Within r²SCAN, an In atom (neighbours O at 2.12, 2.14, 2.16, 2.18, 2.26 and 2.42 Å; nearest metal In at 3.16 Å; 4.45 Å from the defect) at an O vacancy (charge +1; the missing O was bonded to 1 In, 1 Ga and 1 Zn; nearest metals In at 1.8 Å, Zn at 2.1 Å, Ga at 2.8 Å, In at 3.0 Å and Ga at 3.3 Å) in amorphous InGaZnO4 of low density (5.24 g/cm³) (remark: not checked against measurements; a learned potential made the glass; this method's Ga and In couplings were 30 to 70% too small in two measured radicals; the isotropic part lacks core polarization; this form is never the stable one in HSE06) is found to have an isotropic part of the ¹¹⁵In hyperfine tensor of 84.2 MHz, an A_min(¹¹⁵In) (hyperfine principal value of smallest magnitude) of 83.2 MHz, a principal value of A(¹¹⁵In) with the second-largest magnitude of 83.6 MHz and a ¹¹⁵In hyperfine coupling tensor principal component (largest in magnitude) of 85.9 MHz.